{"formula": "Ca2OTe", "sg": "P4/nmm", "xc": "PBEsol", "C33 [GPa]": 104.3, "C44 [GPa]": 19.88, "ν (Hill average)": 0.342}